Calculated properties

crystal & space group & case & functional & remark & result \\
\hline
Ti$_{2}$PdNi$_{2}$ & No. 127 & (100) facet, 6.7 Å film & DFT (r2SCAN) & - & mean distance to the closest neighbouring atom 2.447 Å; slab thickness d between the centres of the outermost atoms 5.241 Å; shortest nearest-neighbor distance 2.347 Å \\
Hf4Ti3N7 & R3m & - & TASK & - & density of states within about 0.4 eV of the Fermi energy 0.337 states/eV per atom \\
In3Ga2As3Sb2 & F222 & Fe substituting for Ga, 1 in 6 & r²SCAN+rVV10 & - & net spin magnetic moment per cell 4.982 Bohr magnetons; largest local magnetic moment (spin contribution) 3.564 Bohr magnetons \\
Ti$_{4}$In & No. 71 & (010) facet, 5.8 Å film & DFT (LDA) & doubtful: it includes the strain energy of another functional's geometry & surface energy 2.12 J m⁻² \\